Computed values

- molybdenum on the aluminum site near the a-Al₂O₃/1L-MoS₂ interface, interface 1, depth 2.0 Å into a-Al₂O₃, 4 oxygen neighbors: r²SCAN+rVV10 (remark: one site in one model; the glass itself may hold the carrier; includes a wider rearrangement of the stack; the defect moves or rebonds away from this site; not converged with the cell's size; an unsure charge correction; the same calculation in HSE06 missed its lab check) trap level Et(+3/+2) measured from EV of the MoS₂ monolayer 0.22 eV